Calculated properties

CaSc2O4 [P2_1/m]
functional: DFT (LDA)
electron effective mass: 1.27 mₑ

SrCu2Te2 [I4/mmm]
functional: DFT-PBEsol
remark: doubtful: the gap is so narrow that the bands may be inverted
electron effective mass: 0.21 mₑ

Cs2SiH6 [Fm-3m]
functional: DFT-PBEsol
electron effective mass: 0.43 mₑ

Zn4Se3SF4 [P1]
functional: r²SCAN+D3(BJ)
electron effective mass: 0.52 mₑ

NbOClBr2 [C2]
functional: DFT-PBEsol
electron effective mass: 3.50 mₑ

BaSr2H3O3Br3 [R3]
functional: DFT-r2SCAN
electron effective mass: 0.36 mₑ

CsNaSn2O3 [C2]
functional: DFT-r2SCAN
electron effective mass: 0.71 mₑ

MgZn5S5Se [P3m1]
functional: DFT-PBEsol
electron effective mass: 0.16 mₑ

GeHfO3 [R3m]
functional: SG4
electron effective mass: 0.61 mₑ

TiSn2S3Se3 [R3]
functional: HSE06+D3(BJ)
electron effective mass: 0.49 mₑ

In3AlSb2As2 [Pmm2]
functional: DFT-r2SCAN
remark: doubtful: the gap is so narrow that the bands may be inverted
electron effective mass: 0.03 mₑ

SnHf2SiO8 [Immm]
functional: DFT-r2SCAN
electron effective mass: 0.42 mₑ

K4CdAs2 [R-3m], under 6 GPa pressure
functional: DFT-r2SCAN
electron effective mass: 0.28 mₑ

AlSnSe3 [P-31m]
functional: DFT (LDA)
electron effective mass: 0.10 mₑ

CdGe3I8 [R-3m]
functional: rVV10
electron effective mass: 0.30 mₑ

Cs4KNaAt6 [C2/m]
functional: DFT (LDA)
electron effective mass: 0.25 mₑ

MgLaAuP2 [P3m1]
functional: WC
electron effective mass: 0.43 mₑ

Na2ScBO4 [I-4]
functional: DFT-PBEsol
electron effective mass: 0.54 mₑ

CdSnO3 [R3c]
functional: TM
electron effective mass: 0.15 mₑ

Ba4SeS5 [Cm]
functional: DFT-r2SCAN
electron effective mass: 0.51 mₑ

GaAl3Sb2As2 [Pmm2]
functional: DFT-PBEsol
electron effective mass: 0.08 mₑ

MgZn4SeTe4 [Imm2]
functional: TPSS
electron effective mass: 0.12 mₑ

HgZn2Te3 [Imm2]
functional: MGGAC
electron effective mass: 0.13 mₑ

Li2CdGeSe2Te2 [C2]
functional: vdW-DF3-opt2
electron effective mass: 0.15 mₑ